First-principles data

formula & space group & case & theory & remark & a_iso(⁶⁷Zn) [MHz] & ⁶⁷Zn anisotropic hyperfine constant b (A∥ = a + 2b) [MHz] \\
\hline
wurtzite ZnO & P63mc & Au on Zn's site, charge +2, spin 1/2, about Cs symmetry, nucleus: Zn with 4 O at 1.93 to 2.05 Å, 2.03 Å from the atom with the most spin & PBEsol on HSE06 geometries & the isotropic part lacks core polarization & -7.36 & 0.51 \\